{"compound": "Zn2SeO", "space_group": "P-4m2", "method": "DFT-PBEsol", "bulk modulus [GPa]": 94}